Q: What does r2SCAN+rVV10 give for Ge1 Rb2 Se3 (C2/m, #12)?
A: The formation energy is -1.02 eV per atom.

Task: estimate the r²SCAN result for Pd4 Sc3 (R-3, #148).
Answer: formation energy -0.92 eV per atom